Calculated properties

amorphous SiO2 with 4.1 OH per nm², reaction O-[C3H9Si]* + MoOF4 → O-MoOF3* + [C3H9Si]F at a full inhibitor layer of (dimethylamino)trimethylsilane (bound by SiMe3(NMe2) + H* → SiC3H9* + C2H7N; 2.8 per nm²), less one molecule per cell,, 1.45 nm² cell, gas at 10 Pa; transition-state theory on r²SCAN+rVV10 (remark: not checked against measurements; one patch of a glass that a learned potential made; the slab has a lower form; with estimated vibrations); log10 of the net rate per site in s⁻¹ at 250 °C, ignoring competing reactions: -7.3; log10 of the net rate per site in s⁻¹ at 400 °C, ignoring competing reactions: -5.7; log10 of the net rate per site in s⁻¹ at 550 °C, ignoring competing reactions: -4.6